| Formula | Space group | System | Functional | Average DOS within approximately ±0.4 eV of the Fermi level [states/eV per atom] |
|---|---|---|---|---|
| monoclinic ordered SnS<sub>1.25</sub>Se<sub>0.25</sub>Te<sub>0.5</sub> | Pm | O incorporated on the S sublattice (site 3 of 5), site fraction 1/10 | N12 | 0.252 |
| tetragonal Sn<sub>2</sub>Al<sub>2</sub>Ba | I4/mmm | neutral Al monovacancy, cell size N<sub>atoms</sub> = 25 | DFT-LDA | 0.423 |